First-principles data

According to DFT (r2SCAN), an As dopant on a Te site (AsTe) in α-germanium(II) telluride (space group R3m, No. 160) (1 out of 16) has a lattice constant a of 4.131 Å, a lattice constant c of 11.19 Å, a mean distance from the doped site to its 6 nearest neighbours of 2.887 Å and a change in volume per atom of -1.607 %.

At the DFT (PBEsol) level, an O dopant on a N site (ON) (site 2 of 2) in B₃C₆N₂P (space group P1, No. 1) (1 out of 8) shows a lattice constant a of 3.743 Å, a lattice constant b of 4.591 Å, a lattice constant c of 5.379 Å, a mean distance from the doped site to its 4 nearest neighbours of 1.744 Å and a change in volume per atom of 0.983 %.

According to DFT (PBEsol), a Si dopant on an In site (SiIn) (site 3 of 3) in HgInPt (space group P3m1, No. 156) (1 out of 12) has a lattice constant a of 4.515 Å, a lattice constant c of 10.86 Å, a mean distance from the doped site to its 4 nearest neighbours of 2.457 Å and a change in volume per atom of -1.112 %.

At the DFT (PBE) level, ordered In₀.₅Al₀.₅P₀.₅As₀.₅ (space group Pmm2, No. 25) shows a lattice constant a of 4.108 Å, a lattice constant b of 4.137 Å and a lattice constant c of 5.846 Å.

According to DFT (PBEsol), GaAlP2 (space group R3m) has a lattice constant a of 3.857 Å and a lattice constant c of 18.89 Å.

According to DFT (r2SCAN), La substituting for Ba in BaSrHfTiO6 (space group F-43m) (1 in 4) has a lattice constant a of 8.081 Å, a mean distance from the doped site to its 12 nearest neighbours of 2.776 Å and a change in volume per atom of -0.515 %.

At the DFT (r2SCAN) level, a Fe dopant on a Co site (FeCo) in Al₂CoRu (space group R3̄m, No. 166) (1 out of 8) shows a lattice constant a of 4.127 Å, a lattice constant c of 20.20 Å, a mean distance from the doped site to its 14 nearest neighbours of 2.701 Å and a change in volume per atom of 0.642 %.

At the DFT (PBEsol) level, InGaPAs (space group Pmn21) shows a lattice constant a of 4.045 Å, a lattice constant b of 7.104 Å, a lattice constant c of 6.640 Å, a density of 5.055 g/cm³, a mean distance to the nearest neighbour of 2.447 Å and a mean distance from Ga to its 4 nearest neighbours of 2.420 Å.

At the DFT (PBEsol) level, V2STe2 (space group P-6m2) shows a lattice constant a of 3.756 Å, a lattice constant c of 8.705 Å, a density of 6.076 g/cm³, a mean distance to the nearest neighbour of 2.488 Å and a shortest distance between two atoms of 2.168 Å.

At the DFT (PBE) level, a Pd dopant on a Pt site (PdPt) in PtSiZr (space group Pnma, No. 62) (1 out of 8) shows a lattice constant a of 6.652 Å, a lattice constant b of 3.921 Å, a lattice constant c of 7.614 Å, a mean distance from the doped site to its 4 nearest neighbours of 2.519 Å and a change in volume per atom of 0.029 %.

At the DFT (PBE) level, InGaZnO₄ (indium gallium zinc oxide) (space group R3m, No. 160) shows a lattice constant a of 3.356 Å, a lattice constant c of 26.11 Å, a density of 6.140 g/cm³, a mean distance to the nearest neighbour of 2.009 Å and a shortest distance between two atoms of 1.938 Å. Measurements on InGaZnO4 (R-3m) find a density of 6.1 g/cm³ (single crystal, epitaxial film, X-ray reflectivity).

According to DFT (PBEsol), In2Sn (space group C2/m) has a lattice constant a of 5.687 Å, a lattice constant b of 3.328 Å, a lattice constant c of 8.137 Å, a density of 7.516 g/cm³, a mean distance to the nearest neighbour of 3.284 Å and a β of the conventional cell of 92.05 °.

According to DFT (PBEsol), a S dopant on a N site (SN) (site 4 of 8) in Ge₂N₄Si (space group Pm, No. 6) (1 out of 16) has a lattice constant a of 7.843 Å, a lattice constant b of 3.113 Å, a lattice constant c of 8.146 Å, a mean distance from the doped site to its 3 nearest neighbours of 2.211 Å and a change in volume per atom of 4.635 %.

At the DFT (PBEsol) level, ordered BaZr₀.₅Ti₀.₅O₃ (space group Fm3̄m, No. 225) shows a lattice constant a of 8.146 Å, a density of 6.264 g/cm³, a mean distance to the nearest neighbour of 2.170 Å and a mean distance from Ba to its 12 nearest neighbours of 2.881 Å.

At the DFT (PBEsol) level, a thin film exposing the (110) face of FeSbTi (thickness: approx. 8 Å) shows a lattice constant a of 4.154 Å, a lattice constant b of 5.874 Å, a mean distance to the nearest neighbour of 2.406 Å and a height between the outermost atoms of 6.314 Å.

According to DFT (r2SCAN), an O dopant on a N site (ON) in N₂TaW (space group P6̄m2, No. 187) (1 out of 18) has a lattice constant a of 2.900 Å, a lattice constant c of 5.825 Å, a mean distance from the doped site to its 6 nearest neighbours of 2.297 Å and a change in volume per atom of 0.811 %.